Relaxed structures from a DFT study of Li on Zn's site next to Na on Zn's site in ZnO (P63mc)

They can include metastable forms, forms that only their symmetry keeps from distorting, and reference structures, such as a clean host or a free molecule. Many lattices were held, and may come from another functional. Learned potentials proposed many of the starting structures, and made any amorphous part.

A supercell with the defect (1 Li, 1 Na, 70 O and 68 Zn atoms, charge -1, net moment 1 μB), relaxed in HSE06:
140
Lattice="0 11.2078 -5.2115 8.0885 -8.4059 -5.2115 -8.0885 -8.4059 -5.2115" pbc="T T T"
O 0 -9.347 -13.651
O -0.001 -3.731 -13.654
Zn 0.033 -7.456 -13.063
Zn 1.627 -4.695 -13.056
Zn -1.611 -4.671 -13.047
Zn -3.233 -1.87 -13.036
Zn -0.006 -1.871 -13.028
Zn 3.233 -1.86 -13.026
O -5.139 0.777 -11.163
O -3.239 -7.475 -11.058
O -0.008 -7.471 -11.065
O -1.623 -4.669 -11.064
O 1.624 -4.674 -11.05
O -3.244 -1.871 -11.051
O 0.015 -1.895 -11.05
O -1.516 0.85 -11.104
O -0.006 -13.073 -11.048
O -1.626 -10.272 -11.047
O 1.61 -10.27 -11.047
O 3.22 -7.493 -11.007
O 3.241 -1.857 -11.043
O 1.643 0.941 -11.043
O 4.876 0.939 -11.042
Zn 0.028 -14.961 -10.43
Zn -1.622 -12.147 -10.437
Zn 1.601 -12.135 -10.411
Zn -0.004 -9.329 -10.435
Zn -1.616 -6.538 -10.444
Zn 1.609 -6.541 -10.432
Zn 0.006 -3.755 -10.433
Zn -3.231 -3.747 -10.42
Zn 3.229 -3.73 -10.426
Zn -4.881 -1.041 -10.39
Zn -1.6 -0.941 -10.425
Zn 1.614 -0.929 -10.434
Zn 4.863 -0.93 -10.427
Na -3.299 1.893 -10.418
Zn -0.016 1.856 -10.438
Zn 3.257 1.874 -10.433
Zn 6.523 1.863 -10.436
Li -6.584 1.964 -10.349
O -1.626 -12.153 -8.465
O 0.001 -9.33 -8.461
O -4.873 -6.531 -8.474
O -1.611 -6.53 -8.473
O 4.858 -6.543 -8.462
O -0.003 -3.743 -8.452
O -0.004 1.863 -8.451
O 3.243 1.869 -8.451
O 6.471 1.867 -8.45
O 1.614 4.66 -8.453
O 4.851 4.67 -8.452
O 1.609 -12.131 -8.432
O -3.252 -9.34 -8.425
O 3.239 -9.348 -8.428
O 1.612 -6.541 -8.443
O -6.471 -3.737 -8.447
O -3.24 -3.738 -8.445
O 3.231 -3.734 -8.438
O 6.48 -3.735 -8.437
O -4.854 -0.942 -8.441
O -1.618 -0.946 -8.443
O 1.619 -0.937 -8.449
O 4.854 -0.936 -8.443
O -6.467 1.871 -8.433
O -4.852 4.691 -8.429
O -1.616 4.682 -8.438
O -3.248 1.862 -8.246
Zn -4.884 -10.277 -7.934
Zn -1.606 -10.283 -7.814
Zn 1.608 -10.264 -7.807
Zn 4.865 -10.273 -7.809
Zn -0.011 -7.47 -7.817
Zn 3.24 -7.469 -7.837
Zn -3.243 -7.438 -7.814
Zn -4.856 -4.68 -7.803
Zn -1.621 -4.675 -7.812
Zn 1.612 -4.675 -7.826
Zn 4.857 -4.679 -7.845
Zn -6.477 -1.872 -7.809
Zn -3.232 -1.868 -7.804
Zn -0.001 -1.875 -7.832
Zn 3.237 -1.866 -7.821
Zn 6.474 -1.866 -7.818
Zn -1.629 0.93 -7.809
Zn 1.615 0.939 -7.845
Zn 4.862 0.935 -7.829
Zn -4.886 0.953 -7.799
Zn -3.242 3.736 -7.805
Zn -0.013 3.726 -7.829
Zn 3.236 3.736 -7.828
Zn -1.61 6.545 -7.814
Zn 1.609 6.524 -7.831
O -3.249 -7.281 -5.902
O 4.853 -4.676 -5.86
O 0.005 -1.866 -5.855
O 1.621 0.944 -5.868
O -6.466 -7.458 -5.828
O -0.006 -7.469 -5.838
O 3.239 -7.466 -5.849
O 6.474 -7.47 -5.844
O 1.616 -4.675 -5.845
O -4.87 -4.624 -5.834
O -1.598 -4.634 -5.839
O -3.233 -1.869 -5.83
O 3.238 -1.868 -5.834
O -1.597 0.916 -5.812
O -0.005 3.724 -5.845
O 3.237 3.739 -5.85
O -3.232 3.756 -5.804
O -1.607 6.541 -5.833
O 1.597 6.503 -5.849
O 0.032 9.337 -5.834
Zn -3.233 1.863 -5.256
Zn -4.879 -6.524 -5.212
Zn -1.632 -6.52 -5.214
Zn 1.613 -6.548 -5.223
Zn 4.862 -6.542 -5.223
Zn -3.235 -3.744 -5.209
Zn 0.012 -3.722 -5.206
Zn 3.238 -3.75 -5.243
Zn -4.854 -0.947 -5.197
Zn -1.611 -0.944 -5.201
Zn 1.608 -0.916 -5.245
Zn 4.855 -0.927 -5.207
Zn 0.007 1.859 -5.204
Zn 3.231 1.868 -5.224
Zn 1.607 4.639 -5.209
Zn -1.609 4.676 -5.208
Zn 0.006 7.508 -5.212
O 3.232 -3.755 -3.259
O 1.606 -0.918 -3.277
O -3.231 -3.732 -3.226
O 0.009 -3.725 -3.231
O -1.608 -0.939 -3.225
O 0.008 1.866 -3.231
Zn 0.018 -1.854 -2.563
Zn -1.613 0.935 -2.615
Zn 1.624 0.927 -2.552
Zn 0.006 3.726 -2.599
